r2SCAN gives the (21-1) surface of Ba4WO7 (P21/c) a VBM depth below vacuum of 3.0 eV. r2SCAN gives the (100) Sn₃Li₂Br₈ surface (C2/m) a VBM depth below vacuum of 6.5 eV. r2SCAN+U+rVV10 predicts that the (010) CuN₂O₆ surface (Pbca) has a VBM depth below vacuum of 8.3 eV. r2SCAN gives the (010) AlBiO₃ surface (Pmc2₁) a VBM depth below vacuum of 5.5 eV. r2SCAN gives the (110) HfSi₂O₆ surface (C2/c) a VBM depth below vacuum of 7.2 eV. r2SCAN+rVV10 gives the (100) V₂Pt₂K₂OS₇ surface (Pmn2₁) a VBM depth below vacuum of 4.7 eV. r2SCAN+rVV10 gives the (0001) NbSeO₃F₃ surface (R3̄) a VBM depth below vacuum of 9.3 eV. r2SCAN gives the (101) ZnSrO₂ surface (Pnma) a VBM depth below vacuum of 4.3 eV. r2SCAN+rVV10 predicts that the (110) PbCaS₂ surface (P4/mmm) has a VBM depth below vacuum of 4.2 eV. r2SCAN+rVV10 predicts that the (011̄1) A-type La₂O₃ surface has a VBM depth below vacuum of 5.0 eV. r2SCAN gives the (101̄4) MgB₂N₂ surface (R3̄m) a VBM depth below vacuum of 2.3 eV. r2SCAN+rVV10 predicts that the (201) Cd₂Hg₂TeSe₃ surface (C2) has a VBM depth below vacuum of 5.6 eV. r2SCAN gives the (001) Be₃MgSiN₄ surface (P2₁/m) a VBM depth below vacuum of 4.7 eV. r2SCAN predicts that the (001) LuTeBr surface (Pmmn) has a VBM depth below vacuum of 5.5 eV. r2SCAN+rVV10 predicts that the (101) SnGe₂F₈ surface (P2₁/c) has a VBM depth below vacuum of 7.7 eV. r2SCAN+rVV10 predicts that the (001) GaTeO₄H surface (P2₁/m) has a VBM depth below vacuum of 6.1 eV. r2SCAN predicts that the (102) GaCuSi₂As₄ surface (I4̄2m) has a VBM depth below vacuum of 4.9 eV. r2SCAN+U gives the (101̄4) AlFeAc₂O₆ surface (R3̄) a VBM depth below vacuum of 5.9 eV. r2SCAN predicts that the (0001) V₇Ga₄O₁₆ surface (R3̄m) has a VBM depth below vacuum of 3.9 eV. r2SCAN predicts that the (100) LuHf₂Pt₃SnGeBi surface (C222₁) has a VBM depth below vacuum of 4.0 eV. r2SCAN gives the (100) Y₃AsS₃ surface (I4₁32) a VBM depth below vacuum of 4.8 eV. r2SCAN+rVV10 gives the (0001) AlTe surface (P6₃/mmc) a VBM depth below vacuum of 5.2 eV. r2SCAN predicts that the (112̄0) 4H-SiC surface has a VBM depth below vacuum of 5.6 eV. As measured, SiC (cubic, F-43m) has an ionisation energy of 7 eV (photoemission threshold). r2SCAN gives the (111) Ag₂SeO₄ surface (Fddd) a VBM depth below vacuum of 5.9 eV.